DFT results

Ca2Ir2Ge in Immm | DFT (PBE) | formation energy -0.57 eV/atom